{"formula": "BaSrSc4S4Se4", "sg": "C222", "xc": "MS2", "remark": "doubtful: it includes the strain energy of another functional's geometry", "formation energy per atom [eV atom⁻¹]": -1.86}
{"formula": "SrZrAg2", "sg": "No. 123", "xc": "DFT-PBEsol", "formation energy per atom [eV atom⁻¹]": -0.06}
{"formula": "LaPdZn2Si", "sg": "No. 44", "xc": "DFT-HSE06", "formation energy per atom [eV atom⁻¹]": -0.69}
{"formula": "Li6BiSb", "sg": "No. 59", "case": "2 + 2 superlattice", "xc": "DFT-PBEsol", "formation energy per atom [eV atom⁻¹]": -0.61}
{"formula": "TaRh2Zn", "sg": "I4/mmm", "xc": "revTPSS", "formation energy per atom [eV atom⁻¹]": -0.59}
{"formula": "MgScCuZn", "sg": "F-43m", "xc": "DFT-PBEsol", "formation energy per atom [eV atom⁻¹]": -0.26}
{"formula": "HfPt3B", "sg": "Pm-3m", "xc": "DFT-HSE06", "formation energy per atom [eV atom⁻¹]": -0.56}
{"formula": "In2GaAl3P6", "sg": "P31m", "xc": "DFT (LDA)", "remark": "doubtful: it includes the strain energy of another functional's geometry", "formation energy per atom [eV atom⁻¹]": -0.42}